First-principles data

Within r²SCAN, Y6In2O (Fm-3m) is found to have a B0 of 65 GPa.